First-principles data

r2SCAN+rVV10 gives ErAs(100)/PbSe(110), lattice match 3 (remark: this method failed a lab check: work of separation) a work of separation of 0.647 J/m².

r2SCAN+rVV10 predicts that the 2D heterostructure WSi2N4/WTeSe has a binding energy of 19.6 meV/Å², a spacing of 3.42 Å and an interface dipole of -0.133 eV.

r2SCAN+rVV10 predicts that P-3m1 ZrSe2(0001) on I-42d CuGaS2(101) has a work of separation of 0.276 J/m², a shortest distance across of 2.45 Å and an interface dipole of 0.162 eV.

r2SCAN+rVV10 predicts that Sb2AsS2(20-1)/orthorhombic BaTiO3(010) has a work of separation of 0.512 J/m², a shortest distance across of 2.30 Å and an interface dipole of 0.523 eV.

r2SCAN+rVV10 predicts that LaTe(100)/RuO2(110) has a work of separation of 3.29 J/m², a shortest distance across of 2.34 Å and a contact potential of -2.40 eV.

r2SCAN+rVV10 gives Mg(0001)/V3B4(112) a work of separation of 2.45 J/m², a shortest distance across of 2.27 Å and a contact potential of -0.906 eV.

r2SCAN+rVV10 with HSE06 band edges predicts that the InVO4(010)/CuInSe2(101) interface has a valence offset (film less substrate) of -3.31 eV and a conduction offset (film less substrate) of 0.594 eV.

r2SCAN+rVV10 with HSE06 band edges predicts that the hexagonal MoTe2(0001)/MnPS3(001) interface has a valence offset (film less substrate) of 1.73 eV and a conduction offset (film less substrate) of -0.0485 eV.

r2SCAN+rVV10 gives GaP(110)/trigonal SiO2(10-10) a shortest distance across of 1.85 Å and an interface dipole of -2.24 eV.

r2SCAN+rVV10 with HSE06 band edges gives Tl2BeF4(001) with a Ta2B(101) overlayer (remark: this method failed a lab check: a barrier's change between two metals on one substrate) an electron barrier of 1.65 eV and a hole barrier of 3.41 eV.

r2SCAN+rVV10 gives BaAg5(11-21)/SrAg5(11-21) a work of separation of 1.92 J/m², a shortest distance across of 2.82 Å and a contact potential of -0.405 eV.

r2SCAN+rVV10 gives Rb2O(110)/hexagonal CdSe(10-10) a work of separation of 0.786 J/m², a shortest distance across of 2.08 Å and an interface dipole of -2.54 eV.

r2SCAN+rVV10 gives Fd-3m LiGa(110) on F-43m CdSe(110), fit 2 (remark: this method failed a lab check: work of separation) a work of separation of 0.999 J/m².

r2SCAN+rVV10 predicts that BaSnO3(110)/La2O2Te(103) has a work of separation of 1.53 J/m², a shortest distance across of 2.11 Å and an interface dipole of 0.680 eV.

r2SCAN+rVV10 gives Nb3S4(10-10)/perovskite CaSnO3(001) (remark: this method failed a lab check: work of separation) a work of separation of 2.07 J/m².

r2SCAN+rVV10 gives AuSn(10-10)/SrAl4O7(100) a shortest distance across of 2.28 Å and an interface dipole of 0.968 eV.